| Formula | Symmetry | Method | Remark | Result |
|---|---|---|---|---|
| Pr17Dy6SbO36 | P1, no. 1 | DFT-r2SCAN | - | average volume per atom 17 Å³/atom |
| KGe3As3 | Pbam, no. 55 | the study of doping limits (r²SCAN, against HSE06's band edges) | - | n-type dopability limit below the conduction-band minimum (CBM) 0.05 eV |
| Li3Mn3Ti2O10 | P-1, no. 2 | r²SCAN+U | the crystal is unstable | O2 release energy -2.91 eV per molecule |
| LiYb2Cl5 (110) | C2/c, no. 15 | r²SCAN+rVV10 | perhaps lowered by a distortion | surface energy γ 0.6 J m⁻² |